Computed values

According to MACE-MPA-0 (machine-learned potential), Hf₃Si₃N₈ (R3) has a bulk modulus of 158 GPa.
At the MACE-MPA-0 (machine-learned potential) level, RuRhCo₂ (R3̄m) shows a volume of 12.8 Å³ per atom.
According to DFT (LDA), InMnF₄ (P4̄3m) (remark: not the ground state) has a net magnetic moment of 0.71 μB per atom.
At the MACE-MPA-0 (machine-learned potential) level, Pb₅S₂SeTe₂ (R3m) shows a lowest optical phonon at the zone centre (negative if imaginary) of 23.71 cm⁻¹.
At the DFT-PBE level, ZrTiNbN3 (Imm2) (+0.8% biaxial strain in the (001) plane) shows a lattice constant a of 3.146 Å, a lattice constant b of 4.468 Å, a lattice constant c of 9.373 Å, a density of 6.907 g/cm³, a mean distance to the nearest neighbour of 2.184 Å and a shortest distance from N to its first shell of neighbours of 2.138 Å.
At the DFT-PBEsol level, InGaAs2 (Cm) (+2.4% uniaxial strain along [010]) shows an energy relative to the unstrained cell of 3.299 meV/atom and a uniaxial stress, positive in tension of 1.858 GPa.
At the MACE-MPA-0 (machine-learned potential) level, PbSnSeTe (P4/mmm) shows a volume of 31.8 Å³ per atom.
At the DFT-PBE level, ordered Ga₀.₅Al₀.₅As (C222) (+3% biaxial strain in the (010) plane, other dimensions held) shows a theoretical smallest direct gap of 0.421 eV.
At the DFT-r2SCAN level, V₂Mo₂Ge₃Si₅ (Amm2) shows a formation energy of -0.27 eV per atom.
At the DFT-r2SCAN level, MnCoPt₆ (Pmm2) (remark: doubtful: it includes the strain energy of another functional's geometry) shows a formation energy of -0.22 eV per atom.
According to SevenNet-l3i5 (machine-learned potential), Pt₂Ru₃ (I4/mmm) (-0.8% biaxial strain in the (001) plane) has an energy relative to the unstrained cell of 1.746 meV/atom and a mean in-plane stress, positive in tension of -2.413 GPa.
At the DFT-r2SCAN level, Al2AsSb (Pmm2) shows a volume of 26.0 Å³ per atom.
According to PBE+U, LiCuV₃O₇ (P2₁/m) has a volume of 11.2 Å³ per atom.
At the DFT-PBEsol level, Ba₂SrPb₃O₉ (Pm) shows a density of states within about 0.4 eV of the Fermi level of 0.416 states/eV per atom.
According to DFT-PBE, Zr₃AlN (Cmcm) has a theoretical band gap of 0.00 eV.
At the DFT-PBEsol level, TiGeSi (F222) (+1.5% uniaxial strain along [100]) shows a longest distance from Si to its first shell of neighbours of 2.846 Å and a mean transverse strain of -0.226 %.